Computed values

## C14H10BrN3O3S [P-1, #2]
HSE06 results
calculated Eg (direct): 2.62 eV
calculated band gap with SOC: 2.57 eV

## C9H7FO4 [P-1, #2]
HSE06 results
calculated Eg (direct): 4.14 eV
calculated band gap with SOC: 4.14 eV

## Tl2BeSnTe4 [I-42m]
r2SCAN+rVV10 results
calculated Eg (direct): 0.81 eV
calculated band gap with SOC: 0.58 eV

## lithium magnesium alanate [P2_1/c, #14]
HSE06 results
calculated Eg (direct): 6.20 eV
calculated band gap with SOC: 6.18 eV